Q: What does r²SCAN give for a S-on-N substitution (SN) in c-BN (energetically preferred configuration in each charge state) (remark: not checked against measurements)?
A: The isotropic elastic dipole in charge state +1 with the Fermi level at the VBM (positive for lattice expansion) is 23.0 eV.